Calculated properties

crystal, system, theory, result
gas-phase abstraction NbH3Cp2 + O → NbH2Cp2 + OH, -, ωB97X-D3(BJ), r_O–H (new bond in product 2) 0.98 Å; BO_Mayer(O–H) of the new bond in product 2 0.99; Hirshfeld charge of the oxygen atom in the second product -0.17 e
reactant complex of the oxidative addition Ir(Me-amd)(CO) + CH3OH → IrH(Me-amd)(CH3O)(CO) in the gas phase, "singlet; Me-amd: N,N'-dimethylacetamidinate", ωB97X-D3(BJ), O–H distance (bond broken in the reaction) 0.97 Å; Mayer bond order for the oxygen–hydrogen bond that undergoes cleavage in the reaction 0.94; Ir–O separation for the bond created by the reaction 2.15 Å; Ir–O Mayer BO (bond made in the reaction) 0.32; Ir–H separation for the bond created by the reaction 2.59 Å; Ir–H Mayer BO (bond made in the reaction) 0.00